Calculated properties

We ran rev-vdW-DF2 on HfSSe on ZrS2 with the Se plane at the interface (Se-Hf-S upward), sliding from AbC AbC to AbC BcA stacking (sites lettered from the bottom, anions in capitals, strained to a common lattice) (remark: not checked against measurements; sensitive to the choice of valence shells) and found that its AbC AbC stacking interlayer binding energy is 19.78 meV/Å², its sliding barrier out of AbC AbC stacking is 32.82 meV per unit cell, its sliding energy barrier per unit area, starting from AbC AbC stacking is 2.819 meV/Å², its sliding barrier relative to AbC BcA stacking is 2.70 meV per unit cell and its max. interlayer shear stress τ_max leaving AbC AbC stacking order is 515 MPa.

When a vertical heterostructure of one SnS2 monolayer on one polar α-In2Se3-type Ga2S3 monolayer (1×1 on 1×1 cells, the polar layer strained to fit, the polar layer's dipole away from SnS2, which lies on its sixfold side) is calculated with rev-vdW-DF2 (remark: not checked against measurements; this method probably binds layers somewhat too strongly), the layer-layer binding energy is 17.27 meV/Å².